First-principles data

| compound | case | theory | remark | infrared band strength per cell for out-of-plane polarisation [km/mol] |
|---|---|---|---|---|
| amorphous SiO₂ with 4.1 OH/nm² | band of the Si-O stretch of OH bonded to Si (mixed with the motion of the slab's own bonds; the higher in wavenumber of 2 such; one mode per cell) at the reacting site before the step O-H* + SiH2I2 → O-SiH2I* + HI, in-plane cell area of 1.5 nm² | GGA-PBEsol | not checked against measurements; one small patch, and a learned potential made the glass | 52 |
| Si(001)-(2×1):H surface (termination intact outside the sites involved) | band of the wag of H bonded to B and Si (mixed with the motion of the slab's own bonds; twist of BH2 bonded to two Si; one mode per cell) at the reacting site after the step B2H6(g) → BH3* + BH3(g) (at the two atoms of one dimer (bare Si and bare Si)), in-plane cell area of 2.4 nm² | GGA-PBEsol | not checked against measurements; the product may have lower forms; less sure, as it couples to atoms that were held | 0.0 |